Calculated properties

Mo2SSe3 in #12, freestanding sheet, 2L
functional: rVV10
electron affinity: 4.0 eV

BeCdZnSe3(11-20) surface in #156, 4.0 Å slab
functional: PBEsol
ionization potential: 6.0 eV

NaBiS2 in R-3m, (11-20) surface, 12.0 Å film
functional: revPBE+D3(BJ)
remark: doubtful: it includes the strain energy of another functional's geometry
surface energy: 0.8 J/m²

In3GaAlP4As in Cm
functional: r²SCAN
volume: 24 Å³ per atom

α-quartz GeO2 in P3221, (0001) surface, 7.5 Å film
functional: PBE+D3(BJ)
ionization potential: 8.0 eV

Ti2NCl in P-6m2
functional: PBE
density of states within about 0.2 eV of the Fermi level: 0.501 states/eV per atom
mean Fermi velocity: 2.688 10⁵ m/s
shear modulus (Hill average): 106.9 GPa
Young's modulus (Hill average): 254.7 GPa
elastic constant C11: 301.1 GPa
elastic constant C12: 79.93 GPa

RuNi(10-10) surface in #166, 6.0 Å slab
functional: PBE
remark: doubtful: it includes the strain energy of another functional's geometry
surface energy: 2.5 J/m²

Al4AsSb3(11-20) surface in #160, 6.4 Å slab
functional: PBE+D3(BJ)
electron affinity: 4.9 eV

TiGeO4(010) surface in #65, 6.5 Å slab
functional: r²SCAN
calculated smallest direct gap: 2.213 eV

WMoO4 in Cm, sheet, 5 layers
functional: PBE
ionization potential: 6.3 eV

AlIn2GaSe4 in #23
functional: PET-OMat-S (machine-learned potential)
highest zone-centre vibration of the computed cell: 239.9 cm⁻¹

gamma-cuprous bromide in #216
functional: LDA
shear modulus (Hill average): 10.32 GPa
Young's modulus (Hill average): 29.31 GPa
elastic constant C11: 68.39 GPa
elastic constant C12: 57.50 GPa
elastic constant C44: 15.81 GPa
Poisson's ratio (Hill average): 0.420
lab value: C11 43.5 GPa, C12 34.9 GPa, C44 14.7 GPa